Computed values

GaAlSTeSe in P1 was studied in rSCAN, where its CBM effective mass equals 0.32 m₀.
TiPtS₄ in P2/m was studied in rev-vdW-DF2 (remark: doubtful), where its CBM effective mass equals 0.46 m₀.
Pb2In2O5 in Immm was studied in PBEsol, where its CBM effective mass equals 0.90 m₀.
Within r2SCAN, C₆H₁₆O₁₄ in P-1 is found to have a CBM effective mass of 0.68 m₀.
Within LDA (VWN), MgPb₄SSe₄ in I4/m is found to have a CBM effective mass of 0.20 m₀.
NaLiNb₂S₄ in P-3m1 was studied in r2SCAN+D3(BJ), where its CBM effective mass equals 0.59 m₀.
Within r2SCAN, Ag₂CdSiS₂Se₂ in C2 ((001) in-plane biaxial strain of +1.6%) is found to have a CBM effective mass of 0.17 m₀.
Within PBEsol, Zn2Si2P3As in C2 (remark: doubtful) is found to have a CBM effective mass of 0.34 m₀.
Ba₂HfZrF₁₂ in C222 ((100) in-plane biaxial strain of +1%) was studied in PBEsol (remark: doubtful), where its CBM effective mass equals 8.08 m₀.
GeSi₅ in P-3m1 (uniaxial strain ε = -1% along [0001]) was studied in GFN1-xTB (tight binding), where its CBM effective mass equals 0.36 m₀.
BeCN₂ in I-42d ((001) in-plane biaxial strain of +0.75%) was studied in GLLB-SC (remark: doubtful: the differences between the cells may be largely numerical noise or rounding), where its CBM effective mass equals 0.95 m₀.
Within PBEsol, orthorhombic lanthanum tantalate (uniaxial strain ε = +1.5% along [100]) is found to have a CBM effective mass of 1.12 m₀.
B₇NP₆ in I-4m2 ((001) in-plane biaxial strain of +3%) was studied in r2SCAN, where its CBM effective mass equals 0.34 m₀.
C₆H₁₈BGaO in P2₁/c (under an applied pressure of 2 GPa) was studied in r2SCAN+D3(BJ)-ATM, where its CBM effective mass equals 0.91 m₀.
Sn₃S₂Se₄ in P3m1 was studied in GLLB-SC, where its CBM effective mass equals 0.38 m₀.
Within rVV10, C8H9NOSe in P-1 (at 1.5 GPa) (remark: doubtful) is found to have a CBM effective mass of 3.57 m₀.